Calculations on the (10-10) surface of MnBi [P63/mmc] (3.7 Å film) with DFT-PBEsol (remark: doubtful: it includes the strain energy of another functional's geometry) yield a surface energy per unit area of 0.80 J/m2.
Calculations on the (10-10) surface of HfZrC2 [R-3m] (5.7 Å film) with PET-OMat-S (machine-learned potential) yield a surface energy per unit area of 3.40 J/m2.
With PET-MAD-S 1.6 (machine-learned potential), we obtain for an InBi(10-10) slab [P63/mmc] (14.4 Å film) a surface energy per unit area of 0.40 J/m2.
With LAK, we obtain for a GaAl2PAs2(010) slab [Imm2] (18.0 Å film) (remark: doubtful: it includes the strain energy of another functional's geometry) a surface energy per unit area of 0.92 J/m2.
With DFT-PBE, we obtain for the (100) surface of θ-Al2O3 [C2/m] (5.8 Å film) a surface energy per unit area of 0.57 J/m2. When Al2O3 (phase not stated) is measured, the mean surface energy is 0.905 J/m² (polycrystal).
With DFT-r2SCAN, we obtain for a LiFeAs(100) slab [P4/nmm] (3.8 Å film) (remark: doubtful: it includes the strain energy of another functional's geometry) a surface energy per unit area of 0.86 J/m2.
With DFT-PBEsol, we obtain for a gamma-TiCu(101) slab [P4/nmm] (8.3 Å film) a surface energy per unit area of 2.71 J/m2.
Calculations on a δ′-NbN(11-20) slab [P63/mmc] (9.0 Å film) with PET-MAD-S 1.6 (machine-learned potential) yield a surface energy per unit area of 2.63 J/m2.